α-CoI2 (P-3m1): calculated and measured properties

### Cohesive energy
| source | value | notes |
|---|---|---|
| r²SCAN+rVV10 | 2.88 eV/atom | calculated |
| DFT (r2SCAN) | 2.66 eV/atom | calculated |
| experiment | 2.52 eV per atom | heats of formation |

### Pressure slope of the gap
| source | value | notes |
|---|---|---|
| r²SCAN+U+rVV10 | -49.5 meV/GPa | calculated |
| experiment | -82 meV/GPa | single crystal, 298 K, charge-transfer gap, linear fit under pressure, near-IR absorption edge |

### Formation energy
| source | value | notes |
|---|---|---|
| hybrid DFT (HSE06) | -0.606 eV/atom | calculated |
| r²SCAN0 | -0.77 eV/atom | calculated |
| DFT (LDA) | -0.022 eV/atom | calculated |
| DFT-PBE | -0.011 eV/atom | calculated |
| DFT (r2SCAN) | -0.262 eV/atom | calculated |
| PBE0 | -0.616 eV/atom | calculated |
| optB86b-vdW | -0.013 eV/atom | calculated |
| r²SCAN+U | -0.298 eV/atom | calculated |
| DFT-PBEsol | -0.021 eV/atom | calculated |
| PBE+D3 | -0.021 eV/atom | calculated |
| vdW-DF3-opt2 | -0.024 eV/atom | calculated |
| PBE+U | -0.222 eV/atom | calculated |
| r²SCAN+U+rVV10, corrected for spin-orbit coupling | -0.26 eV/atom | calculated |
| LAK | -0.298 eV/atom | calculated |
| experiment | -88.7 kJ/mol, or -0.306 eV/atom | formation enthalpy, 298 K |
| experiment | -21 kcal/mol, or -0.304 eV/atom | formation enthalpy, CdI2 type, 298 K |
| experiment | -85.8 kJ/mol, or -0.296 eV/atom | formation enthalpy, hexagonal, 298 K |
| experiment | -86 kJ/mol, or -0.297 eV/atom | formation enthalpy, 298 K |